| Crystal | Symmetry | System | Theory | Result |
|---|---|---|---|---|
| Ca4ZnAl | P4/mmm, #123 | neutral V_Zn, 24-atom host supercell | r²SCAN | average outward movement of the atoms coordinating the defect site 0.014 Å; maximum displacement of a host atom from its unrelaxed position 0.014 Å |
| Sc2TiRh5B2 | P4/mbm, #127 | Hf_Sc, 1 of 8 replaced | HSE | density of states within about 0.4 eV of the Fermi energy 0.196 states/eV per atom |
| Y2Pd2Cu3 | C2/m, #12 | - | r²SCAN | a-axis lattice constant 9.594 Å; b-axis lattice constant 4.281 Å; unit cell dimension c 6.390 Å; crystallographic density Dx 7.855 g/cc; nearest-neighbor distance averaged over all atoms 2.648 Å; lattice angle β of the conventional cell 110.5 ° |
| LaLuO3 | R-3, #148 | (0001)-oriented surface, 10.2 Å slab | HSE | nearest-neighbor distance averaged over all atoms 2.226 Å; film thickness measured between the outermost atomic centers 9.077 Å; smallest interatomic separation 2.171 Å |